Calculated properties

| Formula | Space group | System | Theory | Average Poisson strain [%] |
|---|---|---|---|---|
| Hg2ZnS2Se | P3m1, no. 156 | under uniaxial strain of -2% in the [1-100] direction | DFT (PBE) | 0.676 |
| Zn2SSe | R3m, no. 160 | under uniaxial strain of +0.75% in the [1-100] direction | DFT (PBE) | -0.211 |
| HfSiC2 | P6_3mc, no. 186 | under uniaxial strain of +1.5% in the [11-20] direction | DFT (PBEsol) | -0.431 |
| hexagonal niobium diboride | - | under uniaxial strain of +1% in the [1-100] direction | r2SCAN meta-GGA | -0.223 |